First-principles data

[r²SCAN] SnSi2Ge3 in P3m1, -0.5% biaxial strain in the (0001) plane: volume = 23 Å³ per atom
[PBEsol] rhombohedral CuAlTi2O6 in R3, No. 146, +2.4% biaxial strain in (0001), no Poisson relaxation (remark: without LO-TO splitting): highest zone-center phonon = 663 cm⁻¹